Relaxed structures from a DFT study of these cases:
- a Ge dangling bond (backed by three O) with added H near the interface of GeO2 on Ge(111)
- a Ge dangling bond (backed by three O) near the interface of GeO2 on Ge(111)

They can include metastable forms and reference structures, such as a clean host or a free molecule. Learned potentials proposed many of the starting structures, and made any amorphous part.

A periodic cell (Ge119H5O64, net moment 1 μB), relaxed in r2SCAN:
188
Lattice="12.0419 0 0 -2.007 10.4286 0 0.332 0.7601 27.855" pbc="T T T"
Ge 4.217 0.197 0.778
Ge 6.205 3.682 0.803
Ge 2.113 3.616 0.925
Ge -0.007 7.15 0.941
Ge 4.119 7.221 0.857
Ge 11.937 0.291 0.989
Ge 10.119 3.743 1.135
Ge 8.143 0.23 1.177
Ge 8.186 7.276 1.2
Ge 0.047 9.548 1.474
Ge 4.174 2.514 1.617
Ge 2.101 6.016 1.577
Ge 6.108 6.029 1.614
Ge 0.094 2.567 1.831
Ge 4.093 9.462 1.798
Ge 8.106 2.568 1.855
Ge 10.119 6.032 1.965
Ge 8.095 9.529 2.049
Ge 0.075 9.538 4.042
Ge 4.129 2.544 4.112
Ge 2.084 6.028 4.078
Ge 6.108 6.025 4.115
Ge 4.1 9.504 4.236
Ge 0.102 2.567 4.269
Ge 8.102 2.583 4.291
Ge 10.126 6.026 4.377
Ge 8.121 9.518 4.436
Ge 4.09 4.872 4.93
Ge 2.122 1.388 4.985
Ge 6.093 1.394 5.039
Ge 2.055 8.342 4.953
Ge 10.119 1.437 5.102
Ge 0.13 4.881 5.061
Ge 8.066 4.897 5.09
Ge 6.079 8.309 5.064
Ge 10.172 8.367 5.096
Ge 4.079 4.869 7.406
Ge 2.068 8.34 7.448
Ge 2.107 1.392 7.471
Ge 6.102 1.405 7.49
Ge 10.111 1.431 7.536
Ge 0.12 4.871 7.508
Ge 8.07 4.898 7.541
Ge 6.079 8.316 7.516
Ge 10.134 8.357 7.558
Ge 4.103 0.23 8.287
Ge 12.118 0.263 8.317
Ge 2.118 3.706 8.328
Ge 6.043 3.724 8.314
Ge 10.11 3.762 8.3
Ge 0.092 7.172 8.339
Ge 4.057 7.155 8.3
Ge 6.094 10.649 8.294
Ge 8.091 7.206 8.378
Ge 10.101 3.774 10.74
Ge 2.117 10.662 10.742
Ge 6.103 10.652 10.746
Ge 2.128 3.718 10.812
Ge 6.023 3.723 10.777
Ge 4.071 7.14 10.774
Ge 0.085 7.158 10.787
Ge 10.101 10.709 10.769
Ge 8.062 7.201 10.857
Ge 8.068 2.577 11.43
Ge 0.084 9.508 11.446
Ge 0.066 2.626 11.545
Ge 4.102 9.452 11.54
Ge 10.092 6.065 11.642
Ge 8.108 9.535 11.64
Ge 4.081 2.5 11.72
Ge 2.076 6.025 11.703
Ge 6.042 6.001 11.708
Ge 8.068 2.615 13.828
Ge 0.084 9.489 13.843
Ge 0.051 2.662 13.983
Ge 4.142 9.434 13.982
Ge 10.039 6.063 14.106
Ge 8.117 9.558 14.119
Ge 4.058 2.438 14.249
Ge 6.002 5.951 14.214
Ge 2.034 6.06 14.207
Ge 6.22 1.3 14.728
Ge 10.048 1.531 14.67
Ge 1.903 1.296 14.759
Ge 8.065 4.824 14.823
Ge 10.175 8.41 14.796
Ge 2.061 8.464 14.818
Ge 6.151 8.311 14.888
Ge -0.021 4.939 14.961
Ge 3.944 4.74 15.066
O 6.897 0.765 16.315
H 8.224 4.632 16.329
O 1.29 1.061 16.446
O 9.876 2.11 16.367
O 10.607 8.566 16.557
O 1.882 8.912 16.578
O 6.494 8.324 16.674
O 3.755 4.389 16.822
O 4.02 7.304 17.286
Ge 0.218 5.232 17.443
Ge -1.28 10.106 17.361
O 6.275 5.657 17.703
Ge 5.672 7.3 17.816
Ge 2.441 7.825 17.824
Ge 10.144 1.448 17.936
O 1.47 6.407 17.854
Ge 6.987 1.272 17.959
O 6.337 2.895 17.995
O 9.148 10.455 17.976
O 1.14 3.849 18.119
Ge 2.883 3.867 18.218
O 11.002 5.832 18.549
O 3.302 2.193 18.556
O 8.579 1.146 18.663
O -0.119 9.987 18.676
O 10.958 2.723 18.824
Ge 6.803 4.378 18.759
O 3.982 10.539 18.781
O 8.54 4.422 18.936
O 8.601 7.259 19.297
Ge 9.521 5.777 19.428
Ge 2.502 0.972 19.519
O 5.831 7.841 19.468
O 2.459 8.355 19.503
O 3.425 4.874 19.573
Ge 3.118 9.873 20.112
Ge 11.784 2.536 20.342
Ge 7.365 7.981 20.314
O 6.149 4.387 20.381
O 7.699 9.68 20.411
O 1.166 1.564 20.471
O 1.754 10.845 20.604
H 0.969 6.88 20.816
Ge 4.498 4.609 20.913
O 0.26 4.095 20.975
O 9.914 5.66 21.144
O 10.51 1.929 21.381
O 4.159 9.665 21.487
O 0.5 6.793 21.668
O 7.256 7.109 21.833
Ge 7.942 10.748 21.761
O 3.979 3.236 21.867
Ge 11.4 5.242 21.905
O 4.536 6.039 21.91
O 0.18 9.564 22.557
O 9.287 10.019 22.614
O 6.454 10.848 22.656
Ge 5.901 6.634 22.836
Ge 0.907 8.051 22.98
O 2.607 8.03 23.133
Ge 4.018 9.111 23.134
O 2.044 1.891 23.398
H 11.336 5.066 23.391
Ge 3.393 3.011 23.486
H 8.642 0.664 23.578
O 5.314 8.07 23.641
Ge 0.027 10.67 23.935
O 6.368 5.395 24.007
O 2.785 4.507 24.149
O -0.052 7.365 24.236
Ge 9.196 9.789 24.327
O 4.044 10.39 24.315
O 8.82 8.115 24.525
O 4.622 2.413 24.585
O -1.301 10.267 24.96
O 1.365 10.272 24.988
O 7.989 10.866 24.972
Ge 4.825 0.791 25.249
O 9.97 3.096 25.718
O -0.151 5.097 25.828
Ge 2.943 5.087 25.795
Ge 6.193 5.473 25.767
O 9.237 5.762 25.846
Ge 0.424 6.74 25.809
O 2.159 6.651 25.868
Ge 8.514 7.329 26.042
O 6.804 7.041 26.25
O 4.537 5.555 26.263
Ge 10.12 1.48 26.378
Ge 10.347 4.592 26.568
O 5.191 0.875 26.925
O 6.856 4.264 26.855
O 2.351 3.984 26.999
O -0.158 7.791 27.042
O 11.674 1.334 27.161
H 4.445 8.145 27.195
O 8.694 1.005 27.251
O 8.947 8.404 27.326

A periodic cell (Ge119H5O64, charge +1), relaxed in HSE06:
188
Lattice="12.0419 0 0 -2.007 10.4286 0 0.332 0.7601 27.855" pbc="T T T"
Ge 4.235 0.222 0.842
Ge 6.204 3.689 0.796
Ge 4.123 7.22 0.877
Ge 11.955 0.297 1.003
Ge 2.115 3.625 0.969
Ge 0.007 7.159 0.994
Ge 10.124 3.758 1.128
Ge 8.168 0.239 1.175
Ge 8.192 7.272 1.201
Ge 0.056 9.561 1.505
Ge 2.108 6.023 1.617
Ge 6.114 6.029 1.62
Ge 4.18 2.538 1.657
Ge 0.086 2.577 1.842
Ge 8.112 2.58 1.845
Ge 4.121 9.467 1.808
Ge 10.121 6.035 1.985
Ge 8.109 9.527 2.05
Ge 4.144 2.54 4.141
Ge 2.094 6.019 4.111
Ge 6.117 6.011 4.121
Ge 0.093 9.53 4.068
Ge 4.117 9.498 4.248
Ge 0.103 2.558 4.275
Ge 8.109 2.583 4.284
Ge 10.132 6.019 4.394
Ge 8.128 9.508 4.439
Ge 2.124 1.387 4.995
Ge 6.109 1.391 5.049
Ge 4.097 4.864 4.952
Ge 2.07 8.338 4.97
Ge 10.118 1.431 5.098
Ge 0.13 4.868 5.077
Ge 8.07 4.89 5.1
Ge 6.089 8.295 5.067
Ge 10.175 8.365 5.104
Ge 4.088 4.856 7.42
Ge 2.113 1.382 7.471
Ge 6.112 1.398 7.496
Ge 10.114 1.42 7.528
Ge 0.116 4.851 7.52
Ge 8.072 4.881 7.548
Ge 2.082 8.332 7.455
Ge 6.089 8.309 7.515
Ge 10.145 8.349 7.562
Ge 4.111 0.225 8.278
Ge 12.12 0.259 8.311
Ge 2.119 3.693 8.326
Ge 6.049 3.711 8.326
Ge 10.103 3.74 8.312
Ge 4.071 7.145 8.296
Ge 0.102 7.158 8.327
Ge 6.103 10.643 8.29
Ge 8.095 7.193 8.368
Ge 6.111 10.643 10.738
Ge 2.124 10.654 10.726
Ge 2.123 3.698 10.801
Ge 6.024 3.703 10.785
Ge 10.082 3.739 10.753
Ge 0.096 7.142 10.768
Ge 4.088 7.129 10.761
Ge 8.071 7.181 10.843
Ge 10.105 10.698 10.759
Ge 0.09 9.497 11.412
Ge 8.046 2.548 11.484
Ge 0.058 2.609 11.549
Ge 4.109 9.449 11.515
Ge 10.1 6.042 11.608
Ge 8.109 9.518 11.623
Ge 4.072 2.485 11.71
Ge 2.093 6.01 11.666
Ge 6.048 5.987 11.704
Ge 0.09 9.462 13.802
Ge 8.037 2.565 13.901
Ge 0.056 2.652 13.992
Ge 4.16 9.413 13.95
Ge 10.063 6.02 14.059
Ge 8.126 9.527 14.099
Ge 4.052 2.396 14.232
Ge 6.031 5.911 14.217
Ge 2.076 6.036 14.157
Ge 1.896 1.26 14.739
Ge 10.053 1.5 14.658
Ge 10.184 8.361 14.732
Ge 6.168 1.239 14.806
Ge 8.099 4.802 14.841
Ge 2.079 8.439 14.755
Ge 0.025 4.95 14.923
Ge 6.147 8.28 14.858
Ge 3.958 4.699 15.057
H 8.286 4.692 16.348
O 1.292 0.996 16.418
O 9.814 2.034 16.35
O 6.487 0.641 16.481
O 10.631 8.512 16.48
O 1.928 8.9 16.5
O 6.392 8.351 16.639
O 3.739 4.324 16.805
O 3.977 7.188 17.311
Ge -1.345 10.043 17.284
Ge 0.218 5.334 17.366
O 6.623 3.056 17.746
O 6.31 5.726 17.776
Ge 5.634 7.327 17.817
Ge 2.436 7.85 17.786
O 9.064 10.345 17.826
Ge 10.086 1.347 17.905
Ge 6.925 1.366 17.982
O 1.108 3.937 18.026
O 1.291 6.59 17.974
O 10.723 5.731 18.099
Ge 2.834 3.885 18.209
O 8.514 0.99 18.573
O 3.179 2.191 18.597
O -0.243 9.986 18.655
O 10.926 2.575 18.806
Ge 6.847 4.422 18.788
O 5.843 0.825 19.242
O 8.521 4.526 19.208
O 8.56 7.359 19.16
Ge 9.551 5.925 19.352
O 5.809 7.979 19.424
O 2.649 8.58 19.36
Ge 2.262 1.012 19.455
O 3.375 4.848 19.569
Ge 7.367 8.022 20.25
Ge 3.14 10.011 20.165
O 6.029 4.167 20.3
Ge 11.627 2.563 20.39
O 1.005 1.546 20.495
O 7.687 9.709 20.452
O 1.494 10.745 20.619
O 0.136 4.126 20.873
Ge 4.446 4.547 20.902
O 10.149 6.067 20.967
O 10.382 1.952 21.435
H 1.053 10.263 21.415
O 0.709 6.71 21.738
O 7.258 7.026 21.691
O 3.908 9.807 21.675
Ge -0.524 5.435 21.83
Ge 7.903 10.751 21.818
O 3.9 3.21 21.879
O 4.582 5.978 21.877
O 0.505 9.543 22.597
O 9.286 10.042 22.619
O 6.428 10.803 22.727
Ge 5.949 6.602 22.771
Ge 1.024 7.867 22.973
H 11.167 5.035 23.241
Ge 4.029 9.069 23.259
O 2.125 1.76 23.418
O 2.696 7.948 23.37
Ge 3.402 2.951 23.518
O 5.429 8.089 23.516
H 6.606 11.049 23.645
O 6.406 5.412 23.992
Ge 0.139 10.567 24.025
O 2.755 4.407 24.214
O -0.002 7.536 24.333
Ge 9.228 9.77 24.321
O 4.697 2.351 24.532
O 8.799 8.114 24.529
O 4.097 10.295 24.494
O -1.248 10.159 24.938
O 8.06 10.872 24.984
O 1.404 10.295 25.177
Ge 4.883 0.794 25.331
Ge 6.19 5.473 25.744
O 10.014 3.097 25.754
Ge 2.926 5.061 25.822
O -0.164 5.16 25.847
Ge 0.434 6.791 25.844
O 9.193 5.748 25.881
O 2.156 6.616 25.935
Ge 8.491 7.322 26.037
O 4.533 5.534 26.212
O 6.786 7.036 26.247
Ge 10.171 1.48 26.385
Ge 10.355 4.615 26.56
O 6.825 4.276 26.86
O 5.2 1.013 27.002
O 2.369 3.985 27.062
O -0.128 7.802 27.116
O 11.717 1.303 27.172
H 4.429 8.131 27.214
O 8.751 1.005 27.264
O 8.94 8.369 27.333

A periodic cell (Ge119H5O64, net moment 1 μB), relaxed in HSE06:
188
Lattice="12.0419 0 0 -2.007 10.4286 0 0.332 0.7601 27.855" pbc="T T T"
Ge 4.214 0.208 0.799
Ge 6.194 3.685 0.816
Ge 2.103 3.621 0.95
Ge 4.116 7.22 0.869
Ge 11.924 0.299 0.987
Ge -0.003 7.156 0.985
Ge 10.103 3.753 1.138
Ge 8.147 0.238 1.179
Ge 8.184 7.271 1.215
Ge 0.034 9.562 1.487
Ge 4.164 2.525 1.639
Ge 2.1 6.021 1.603
Ge 6.105 6.029 1.621
Ge 0.074 2.576 1.833
Ge 4.097 9.467 1.799
Ge 8.1 2.575 1.864
Ge 10.116 6.032 1.988
Ge 8.091 9.528 2.054
Ge 4.137 2.535 4.127
Ge 2.093 6.022 4.096
Ge 6.112 6.015 4.118
Ge 0.083 9.534 4.054
Ge 4.106 9.501 4.241
Ge 0.101 2.561 4.267
Ge 8.104 2.584 4.297
Ge 10.131 6.022 4.394
Ge 8.119 9.513 4.441
Ge 4.093 4.863 4.941
Ge 2.119 1.388 4.995
Ge 2.06 8.34 4.963
Ge 6.1 1.392 5.051
Ge 10.118 1.436 5.103
Ge 0.134 4.873 5.069
Ge 8.066 4.897 5.1
Ge 6.079 8.299 5.065
Ge 10.17 8.369 5.1
Ge 4.091 4.862 7.409
Ge 2.079 8.338 7.449
Ge 2.115 1.389 7.473
Ge 6.112 1.404 7.496
Ge 10.121 1.43 7.53
Ge 0.128 4.862 7.51
Ge 8.075 4.893 7.546
Ge 6.087 8.313 7.513
Ge 10.146 8.356 7.557
Ge 4.113 0.229 8.282
Ge 12.125 0.261 8.315
Ge 2.128 3.703 8.327
Ge 6.052 3.72 8.321
Ge 10.114 3.759 8.297
Ge 4.067 7.149 8.295
Ge 0.102 7.166 8.331
Ge 6.108 10.649 8.283
Ge 8.097 7.205 8.372
Ge 10.107 3.768 10.731
Ge 2.135 10.66 10.73
Ge 6.125 10.652 10.727
Ge 2.143 3.717 10.803
Ge 6.038 3.716 10.778
Ge 4.082 7.134 10.762
Ge 0.102 7.152 10.773
Ge 8.078 7.197 10.848
Ge 10.115 10.701 10.762
Ge 8.079 2.568 11.437
Ge 0.102 9.505 11.428
Ge 0.075 2.621 11.518
Ge 4.128 9.456 11.512
Ge 10.106 6.061 11.628
Ge 8.114 9.533 11.641
Ge 4.091 2.493 11.711
Ge 2.09 6.024 11.699
Ge 6.052 6.002 11.696
Ge 8.083 2.597 13.839
Ge 0.108 9.479 13.82
Ge 0.073 2.651 13.947
Ge 4.182 9.431 13.946
Ge 10.071 6.045 14.089
Ge 8.129 9.542 14.125
Ge 4.08 2.418 14.234
Ge 6.024 5.932 14.203
Ge 2.039 6.064 14.202
Ge 1.917 1.286 14.726
Ge 6.236 1.282 14.747
Ge 10.077 1.523 14.661
Ge 8.091 4.816 14.811
Ge 10.198 8.399 14.768
Ge 2.106 8.483 14.782
Ge -0.002 4.906 14.946
Ge 6.156 8.286 14.892
Ge 3.946 4.729 15.03
O 6.858 0.77 16.343
O 9.934 2.122 16.337
H 8.246 4.645 16.319
O 1.265 1.061 16.381
O 10.618 8.59 16.505
O 2.099 9.044 16.495
O 6.422 8.275 16.669
O 3.729 4.325 16.753
O 3.98 7.175 17.31
Ge -1.289 10.119 17.325
Ge 0.211 5.283 17.386
O 1.279 6.66 17.425
O 6.262 5.605 17.701
Ge 5.633 7.231 17.822
Ge 2.441 7.877 17.754
Ge 10.179 1.481 17.922
O 9.136 10.458 17.902
Ge 6.993 1.268 17.991
O 6.317 2.87 18.04
Ge 2.916 3.874 18.207
O 1.188 4.04 18.167
O 10.873 5.828 18.307
O 3.217 2.186 18.509
O 8.612 1.189 18.618
O -0.109 10.007 18.602
O 11.045 2.707 18.802
Ge 6.809 4.354 18.784
O 8.538 4.396 18.898
O 4.087 10.538 18.894
O 8.544 7.189 19.274
Ge 9.533 5.747 19.39
O 2.455 8.39 19.409
Ge 2.47 0.965 19.509
O 3.538 4.854 19.523
O 5.812 7.779 19.46
Ge 3.094 9.853 20.122
Ge 7.345 7.935 20.301
O 1.123 1.508 20.448
Ge 11.772 2.538 20.38
O 6.171 4.377 20.407
O 7.652 9.635 20.38
H 10.618 8.577 20.528
O 1.748 10.866 20.553
Ge 4.518 4.596 20.931
O 0.27 4.044 21.035
O 9.966 5.587 21.055
O 10.455 1.882 21.315
O 4.022 9.572 21.552
O 0.464 6.722 21.716
Ge 7.884 10.719 21.714
O 7.229 7.118 21.844
O 3.961 3.244 21.879
Ge -0.579 5.305 21.906
O 4.547 6.008 21.937
O 0.25 9.517 22.602
O 9.205 9.986 22.59
O 6.402 10.853 22.605
Ge 5.891 6.639 22.855
Ge 0.822 7.899 22.933
Ge 3.895 9.018 23.197
H 11.172 4.942 23.34
O 2.511 7.965 23.306
O 2.079 1.819 23.393
H 8.582 0.694 23.516
Ge 3.382 2.97 23.491
O 5.263 8.046 23.66
O 6.381 5.422 24.043
Ge 0.042 10.602 23.957
O 2.762 4.441 24.198
O -0.104 7.452 24.348
Ge 9.156 9.798 24.298
O 3.962 10.316 24.366
O 4.636 2.382 24.567
O 8.742 8.141 24.552
O -1.352 10.277 24.92
O 7.972 10.891 24.962
O 1.286 10.334 25.149
Ge 4.789 0.782 25.281
O 9.961 3.112 25.758
Ge 2.922 5.062 25.814
Ge 6.172 5.476 25.786
Ge 0.421 6.771 25.843
O -0.148 5.126 25.93
O 9.215 5.779 25.889
O 2.147 6.616 25.945
Ge 8.482 7.339 26.055
O 4.52 5.518 26.276
O 6.787 7.025 26.314
Ge 10.116 1.485 26.365
Ge 10.337 4.615 26.576
O 6.831 4.274 26.888
O 5.16 0.93 26.961
O 2.361 3.975 27.05
O -0.132 7.796 27.115
O 11.655 1.326 27.176
H 4.43 8.135 27.207
O 8.709 1.011 27.27
O 8.937 8.382 27.355

A periodic cell (Ge119H5O64, charge -1), relaxed in HSE06:
188
Lattice="12.0419 0 0 -2.007 10.4286 0 0.332 0.7601 27.855" pbc="T T T"
Ge 4.208 0.206 0.836
Ge 6.19 3.69 0.852
Ge 4.118 7.228 0.885
Ge 11.908 0.307 0.981
Ge 2.098 3.625 0.958
Ge -0.007 7.155 0.984
Ge 10.103 3.759 1.132
Ge 8.144 0.238 1.183
Ge 8.184 7.275 1.231
Ge 0.023 9.562 1.493
Ge 2.1 6.025 1.608
Ge 6.106 6.037 1.645
Ge 4.159 2.529 1.661
Ge 0.07 2.58 1.84
Ge 4.099 9.471 1.827
Ge 8.108 2.577 1.872
Ge 10.118 6.033 1.997
Ge 8.088 9.533 2.066
Ge 4.146 2.542 4.149
Ge 2.104 6.026 4.101
Ge 6.125 6.023 4.139
Ge 0.091 9.537 4.062
Ge 0.111 2.563 4.276
Ge 8.119 2.588 4.305
Ge 4.123 9.505 4.264
Ge 10.143 6.025 4.402
Ge 8.135 9.521 4.455
Ge 2.129 1.39 5.011
Ge 4.105 4.873 4.962
Ge 2.073 8.342 4.973
Ge 6.117 1.399 5.066
Ge 10.132 1.442 5.123
Ge 0.146 4.876 5.079
Ge 8.083 4.901 5.115
Ge 6.098 8.305 5.09
Ge 10.185 8.372 5.115
Ge 4.114 4.875 7.431
Ge 2.136 1.393 7.49
Ge 6.141 1.412 7.511
Ge 0.149 4.865 7.519
Ge 2.104 8.338 7.459
Ge 6.117 8.322 7.538
Ge 10.143 1.437 7.551
Ge 8.103 4.901 7.561
Ge 10.175 8.359 7.572
Ge 4.143 0.23 8.284
Ge 8.141 0.226 8.314
Ge 0.103 0.264 8.334
Ge 2.15 3.711 8.339
Ge 6.08 3.731 8.334
Ge 10.139 3.765 8.322
Ge 0.131 7.166 8.35
Ge 4.095 7.165 8.325
Ge 8.129 7.212 8.397
Ge 2.176 10.659 10.726
Ge 2.174 3.723 10.81
Ge 6.073 3.729 10.787
Ge 10.142 3.772 10.76
Ge 0.145 7.151 10.795
Ge 4.125 7.16 10.796
Ge 6.164 10.659 10.762
Ge 10.14 10.699 10.781
Ge 8.126 7.206 10.875
Ge 0.14 9.511 11.42
Ge 0.112 2.617 11.537
Ge 8.106 2.578 11.462
Ge 4.164 9.483 11.571
Ge 4.126 2.49 11.686
Ge 2.143 6.028 11.723
Ge 6.098 6.017 11.713
Ge 10.152 6.064 11.665
Ge 8.148 9.534 11.7
Ge 0.156 9.488 13.804
Ge 8.113 2.61 13.863
Ge 0.125 2.655 13.963
Ge 4.225 9.479 14.018
Ge 10.15 6.038 14.13
Ge 4.121 2.43 14.185
Ge 6.099 5.952 14.214
Ge 2.114 6.061 14.226
Ge 8.173 9.552 14.201
Ge 1.977 1.289 14.726
Ge 10.115 1.55 14.677
Ge 6.258 1.341 14.835
Ge 8.152 4.827 14.841
Ge 10.268 8.403 14.781
Ge 2.141 8.488 14.785
Ge 4.053 4.719 15.013
Ge 0.089 4.897 14.975
Ge 6.178 8.297 14.95
O 9.924 2.19 16.33
O 1.422 1.052 16.404
H 8.256 4.65 16.351
O 6.771 1.005 16.494
O -1.239 8.611 16.482
O 2.073 9.037 16.494
O 4.027 4.099 16.679
O 6.312 8.299 16.729
O 3.874 7.078 17.258
Ge -1.284 10.152 17.308
Ge 0.388 5.145 17.411
O 9.026 10.342 17.52
O 1.103 6.737 17.565
O 6.104 5.592 17.709
Ge 2.387 7.855 17.75
Ge 10.203 1.426 17.862
Ge 5.514 7.218 17.861
O 1.52 3.933 17.955
H 9.778 7.102 17.985
Ge 7.002 1.474 18.157
Ge 3.215 3.725 18.161
O 6.367 3.048 18.409
O 3.396 2.03 18.519
O 11.166 5.058 18.538
O 8.671 1.238 18.645
O 11.42 2.332 18.694
O 8.688 4.458 18.659
O -0.339 10.094 18.767
Ge 6.986 4.659 18.924
Ge 9.642 5.954 18.965
O 4.171 10.678 19.061
O 7.823 6.644 19.389
O 2.477 8.449 19.366
O 3.698 4.723 19.52
O 5.504 7.895 19.474
Ge 2.488 0.984 19.593
Ge 3.13 9.865 20.151
Ge 7.056 7.849 20.335
O 7.741 9.458 20.278
Ge 11.822 2.538 20.372
O 1.334 1.777 20.61
O 6.326 4.6 20.573
O 1.728 10.781 20.631
O 9.997 6.131 20.688
Ge 4.635 4.581 20.973
O 0.058 4.087 21.068
O 10.475 1.772 21.179
O 3.999 9.465 21.6
Ge 7.913 10.604 21.574
Ge 11.258 5.501 21.68
O 0.471 6.769 21.71
O 4.123 3.218 21.951
O 4.434 5.986 21.991
O 6.976 7.369 22.014
O 6.419 10.748 22.452
O 0.142 9.567 22.642
O 9.209 9.955 22.554
Ge 0.714 7.94 22.94
Ge 5.716 6.661 22.962
H 10.736 5.21 23.07
H 8.568 0.718 23.318
Ge 3.79 9.027 23.265
O 2.108 1.885 23.447
O 2.369 8.048 23.419
Ge 3.43 3.014 23.526
O 5.037 7.977 23.875
Ge 0.006 10.665 23.989
O 6.28 5.424 24.105
O 2.815 4.5 24.213
Ge 9.119 9.826 24.261
O 3.897 10.399 24.348
O -0.196 7.471 24.366
O 8.718 8.173 24.572
O 4.614 2.445 24.695
O -1.419 10.366 24.919
O 7.928 10.917 24.927
O 1.23 10.389 25.207
Ge 4.747 0.816 25.329
O 9.908 3.119 25.771
Ge 2.913 5.088 25.841
Ge 6.13 5.497 25.846
Ge 0.386 6.773 25.827
O -0.166 5.12 25.919
O 9.197 5.799 25.908
O 2.111 6.628 25.969
Ge 8.468 7.362 26.065
Ge 10.085 1.483 26.347
O 4.49 5.542 26.394
O 6.778 7.04 26.357
Ge 10.32 4.622 26.567
O 6.814 4.288 26.925
O 5.16 0.89 27.008
O 2.335 3.985 27.061
O -0.161 7.776 27.127
O 11.617 1.35 27.182
H 4.441 8.159 27.226
O 8.697 0.987 27.274
O 8.929 8.394 27.375
